DFT results

Calculations on an O atom (bonded to 1 In, 1 Ga and 2 Zn; to 2 In, 1 Ga and 1 Zn without the defect; 3.90 Å from the defect) at an O vacancy holding two H (charge +2; as one H on metal and a hydroxyl; the missing O was bonded to 3 In; nearest metals In at 2.0 Å, In at 2.1 Å, In at 2.3 Å, Zn at 3.1 Å and In at 3.2 Å) in InGaZnO4 with an amorphous structure with HSE06 on r2SCAN geometries (remark: such values missed their lab check; a learned potential made the glass) yield an electric quadrupole coupling constant C_Q of the O-17 nucleus of -3.87 MHz.